DFT results

DFT-PBEsol predicts that rhombohedral RhAuO₂ (R3̄m) (+3.6% shear, axes [11̄00] and [0001]) (remark: doubtful: the gap is so narrow that the bands may be inverted) has an electron effective mass of 0.51 mₑ.